First-principles data

- the gas-phase reaction W(iBu)F5 → WF5 + iBu: a collision-limit estimate on CCSD(T)//PBE0-D3(BJ) (remark: not checked against measurements) upper bound on log10(k∞/s⁻¹) at 200 °C -0.6, upper bound on log10(k∞/s⁻¹) at 300 °C 3.2, upper bound on log10(k∞/s⁻¹) at 400 °C 5.8
- gas-phase reaction [Zr(SH)4]2 → 2 Zr(SH)4: a collision-limit estimate on ωB97M(2)//PBE0-D3(BJ) (remark: not checked against measurements) upper bound on log10(k∞/s⁻¹) at 200 °C 4.1, upper bound on log10(k∞/s⁻¹) at 300 °C 6.9, upper bound on log10(k∞/s⁻¹) at 400 °C 8.9
- gas-phase reaction SnMe3(CH2SiMe3) → SnMe3 + CH2SiMe3: a collision-limit estimate on r2SCAN-D4//PBE0-D3(BJ) (remark: not checked against measurements) upper bound on log10(k∞/s⁻¹) at 200 °C -9.4, upper bound on log10(k∞/s⁻¹) at 300 °C -4.2, upper bound on log10(k∞/s⁻¹) at 400 °C -0.6
- gas-phase reaction BCpCl2 → BCl2 + Cp: a collision-limit estimate on CCSD(T)//PBE0-D3(BJ) (remark: not checked against measurements) upper bound on log10(k∞/s⁻¹) at 200 °C -20.2, upper bound on log10(k∞/s⁻¹) at 300 °C -13.3, upper bound on log10(k∞/s⁻¹) at 400 °C -8.4
- gas-phase reaction [AlMe2Cl]2 → 2 AlMe2Cl: a collision-limit estimate on CCSD(T)//PBE0-D3(BJ) (remark: not checked against measurements) upper bound on log10(k∞/s⁻¹) at 200 °C 5.3, upper bound on log10(k∞/s⁻¹) at 300 °C 7.7, upper bound on log10(k∞/s⁻¹) at 400 °C 9.3
- gas-phase reaction SnCl2(OiPr)2 → SnCl2(OiPr) + OiPr: a collision-limit estimate on CCSD(T)//PBE0-D3(BJ) (remark: not checked against measurements) upper bound on log10(k∞/s⁻¹) at 200 °C -15.1, upper bound on log10(k∞/s⁻¹) at 300 °C -8.8, upper bound on log10(k∞/s⁻¹) at 400 °C -4.4
- gas-phase reaction SnMe3(iPr) → SnMe3 + iPr: a collision-limit estimate on r2SCAN-D4//PBE0-D3(BJ) (remark: not checked against measurements) upper bound on log10(k∞/s⁻¹) at 200 °C -5.4, upper bound on log10(k∞/s⁻¹) at 300 °C -1.0, upper bound on log10(k∞/s⁻¹) at 400 °C 2.0
- gas-phase reaction HfF3Cl → HfF3 + Cl: a collision-limit estimate on r2SCAN-D4//PBE0-D3(BJ) (remark: not checked against measurements) upper bound on log10(k∞/s⁻¹) at 200 °C -39.6, upper bound on log10(k∞/s⁻¹) at 300 °C -29.9, upper bound on log10(k∞/s⁻¹) at 400 °C -23.0